Compound	Space group	System	Theory	Density of states within about 0.4 eV of the Fermi energy [states/eV per atom]
Ba2ZnAl7	P-4m2	K substituting for Ba, 1 in 8	r2SCAN+D3(BJ)+SOC	0.290